DFT results

[GGA-PBEsol] CNa2SZn2 (P4mm): hole mass (harmonic mean over directions) = 0.858 m_e
[PBE+D3] θ-Al2O3, -3% (001) biaxial strain, out-of-plane dimension fixed: hole mass (harmonic mean over directions) = 3.820 m_e
[GGA-PBE] O6SnSr2Zr (Pmm2) (remark: doubtful): hole mass (harmonic mean over directions) = 1.355 m_e
[GGA-PBE] GaInN3Y (C2/m), at p = 12 GPa: hole mass (harmonic mean over directions) = 0.616 m_e
[GGA-PBEsol] Al2AsSb (R3m): hole mass (harmonic mean over directions) = 0.194 m_e, shear modulus (Hill average) = 33.12 GPa, Young's modulus (Hill average) = 84.16 GPa, elastic constant C11 = 110.3 GPa, elastic constant C12 = 38.22 GPa
[PBE+D3(BJ)] monoclinic InSe (C2/m): hole mass (harmonic mean over directions) = 0.249 m_e; vs experimental value: InSe (γ, R3m): hole mass = 0.73 m_e (in the basal plane, photoluminescence)
[GGA-PBEsol] Mg3HgSTe3 (Pmm2), +0.5% uniaxial strain along [100]: hole mass (harmonic mean over directions) = 0.314 m_e, energy relative to the unstrained cell = 0.087 meV/atom, uniaxial stress, positive in tension = 0.179 GPa
[DFT-LDA] GeSeSnTe (R3m), biaxially strained by -1% in the (11-20) plane (remark: doubtful: the gap is so narrow that the bands may be inverted): hole mass (harmonic mean over directions) = 0.166 m_e
[GGA-PBEsol] Pb2Se6SnZr (Cm): hole mass (harmonic mean over directions) = 0.814 m_e
[PBE+D3] willemite-II N4Si3 (remark: doubtful): hole mass (harmonic mean over directions) = 1.356 m_e
[TPSS] GaLiO2 (I41/amd): hole mass (harmonic mean over directions) = 1.442 m_e
[GGA-PBE] Br4CdPb, 2D form, in-plane strain: +0.5%, biaxial: hole mass (harmonic mean over directions) = 1.144 m_e, energy relative to the unstrained cell = 0.215 meV/atom, mean in-plane stress, positive in tension = 0.128 N/m
[GLLB-SC] C2SiTi (P3m1), at p = 3 GPa: hole mass (harmonic mean over directions) = 0.688 m_e
[WC] Ba2InS5Sb (Cmc21): hole mass (harmonic mean over directions) = 0.700 m_e
[GGA-PBEsol] GaIn5P6 (P-4m2): hole mass (harmonic mean over directions) = 0.126 m_e
[GGA-PBEsol] cubic perovskite CaO3Ti (remark: doubtful): hole mass (harmonic mean over directions) = 1.150 m_e